We ran DD-r2SCAN on interstitial H complexed with a missing N atom in β-Si₃N₄ in P6₃/m (N site in a shell of 3 Si, mean radius 1.74 Å, charge states 0 and -1 with net moments of 0 μB and 1 μB respectively, the 0 state being metastable) (remark: one charge is never the lowest (negative U); such values missed their lab check) and found that its vertical emission energy if radiative (electron capture at charge 0) is 1.03 eV, its vertical photoionization energy (electron release from charge -1) is 4.03 eV, its vertical emission energy if radiative (hole capture at charge -1) is 2.92 eV and its vertical photoionization energy (hole release from charge 0) is 5.92 eV.
We ran HISS on P at the Al position in wurtzite AlN (total spin moment of 1 μB in the +1 charge state and 0 μB in the 0 charge state, with a metastable structure in the +1 charge state) (remark: one charge is never the lowest (negative U); such values missed their lab check) and found that its vertical emission energy if radiative (electron capture at charge +1) is 1.09 eV, its vertical photoionization energy (electron release from charge 0) is 4.52 eV, its vertical emission energy if radiative (hole capture at charge 0) is 2.10 eV and its vertical photoionization energy (hole release from charge +1) is 5.53 eV.
When Ge on Al's site next to a vacancy of O in alpha-Al2O3 in R-3c (net spin 1 μB at charge +2 and 0 μB at charge +1) is calculated with HISS (remark: one charge is never the lowest (negative U); such values missed their lab check), the vertical emission energy if radiative (electron capture at charge +2) is 4.56 eV, the vertical photoionization energy (electron release from charge +1) is 8.61 eV, the vertical emission energy if radiative (hole capture at charge +1) is 0.84 eV and the vertical photoionization energy (hole release from charge +2) is 4.88 eV.
We ran DFT-HSE06 on Re on C's site in C in Fd-3m (net spin 1 μB at charge 0 and 0 μB at charge -1) (remark: such energies were too low in their lab check) and found that its vertical emission energy if radiative (electron capture at charge 0) is 2.03 eV, its vertical photoionization energy (electron release from charge -1) is 2.10 eV, its vertical emission energy if radiative (hole capture at charge -1) is 3.20 eV and its vertical photoionization energy (hole release from charge 0) is 3.26 eV.
When a missing O atom complexed with Mg at the Si position in alpha-quartz SiO₂ in P3₂21 (spin-polarized, total moment 1 μB at charge state +1 and 0 μB at charge state 0) is calculated with DD-r2SCAN (remark: such values missed their lab check), the vertical emission energy if radiative (electron capture at charge +1) is 5.73 eV, the vertical photoionization energy (electron release from charge 0) is 8.97 eV, the vertical emission energy if radiative (hole capture at charge 0) is 1.61 eV and the vertical photoionization energy (hole release from charge +1) is 4.85 eV.
When a missing Mg atom in B1 MgO (spin-polarized, total moment 3 μB at charge state +1 and 2 μB at charge state 0) is calculated with DFT-HSE06 (remark: such energies were too low in their lab check), the vertical emission energy if radiative (electron capture at charge +1) is 5.24 eV and the vertical photoionization energy (hole release from charge +1) is 1.30 eV.
When a missing Ga atom complexed with Zn at the Ga position in wurtzite GaN (total spin moment of 2 μB in the 0 charge state and 3 μB in the -1 charge state, with a metastable structure in the 0 charge state) is calculated with DD-r2SCAN (remark: the same atoms are lower as another defect; may be a broken-symmetry spin state; the spin is unsure; such values missed their lab check), the vertical emission energy if radiative (electron capture at charge 0) is 1.83 eV, the vertical photoionization energy (electron release from charge -1) is 2.90 eV, the vertical emission energy if radiative (hole capture at charge -1) is 0.79 eV and the vertical photoionization energy (hole release from charge 0) is 1.86 eV.
We ran DFT-r2SCAN on Mo on Ti's site in rutile TiO2 in P42/mnm (net spin 0 μB at charge +2 and 1 μB at charge +1) (remark: depends on the cell's size; the host also self-traps holes; such energies were too low in their lab check) and found that its vertical emission energy if radiative (hole capture at charge +1) is 0.78 eV.
When As at the Zr position in monoclinic ZrO₂ in P2₁/c (spin-polarized, total moment 1 μB at charge state -2 and 0 μB at charge state -3) is calculated with DD-r2SCAN (remark: one charge is never the lowest (negative U); the same atoms are lower as another defect; a lower electronic state was found; the host also self-traps holes; such values missed their lab check), the vertical emission energy if radiative (hole capture at charge -3) is 4.13 eV.
When Re at the In position in cubic In₂O₃ (6-fold O-coordinated In site, mean distance 2.19 Å, total magnetic moment 1 μB for q = +3 and 2 μB for q = +2) is calculated with HISS (remark: such values missed their lab check), the vertical emission energy if radiative (electron capture at charge +3) is 0.52 eV and the vertical photoionization energy (electron release from charge +2) is 2.80 eV.
We ran DFT-HSE06 on interstitial C next to interstitial C in 4H-SiC in P63mc (net spin 0 μB at charge +2 and 1 μB at charge +1) (remark: such energies were too low in their lab check) and found that its vertical emission energy if radiative (electron capture at charge +2) is 2.18 eV and its vertical photoionization energy (hole release from charge +2) is 0.96 eV.
We ran DFT-r2SCAN on Ba on Hf's site next to Ta on Hf's site in monoclinic HfO2 in P21/c (net spin 1 μB at charge 0 and 0 μB at charge -1, in a metastable form at charge -1) (remark: one charge is never the lowest (negative U); such energies were too low in their lab check) and found that its vertical emission energy if radiative (electron capture at charge 0) is 2.39 eV.